First-principles data

We ran vdW-DF3-opt2 on Br₃NbO (C2, No. 5) (nonmagnetic calculation) and found that its crystal density is 4.12 g/cm3.